| crystal | space group | functional | magnetic moment per atom [μB/atom] |
|---|---|---|---|
| SSeV | No. 187 | LDA | 0.00 |